anti-CdI2-type Ti2O in P-3m1
functional: GGA-PBEsol
DOS within ~0.2 eV of EF: 0.364 states/eV per atom
mean magnitude of the group velocity on the Fermi surface: 3.690 10⁵ m/s

tetragonal Mg₂TiGa in P4/mmm, No. 123
functional: HSE
ΘD (elastic): 459.5 K

low-cristobalite aluminium orthophosphate
functional: r²SCAN
low-frequency dielectric constant: 3.8
measured: AlPO4 (phase not stated): static permittivity 3 (microwave dielectric ceramic)

tetragonal CaLa₂Mg in P4mm, No. 99
functional: GGA-PBEsol
volume per atom: 32.9 Å³/atom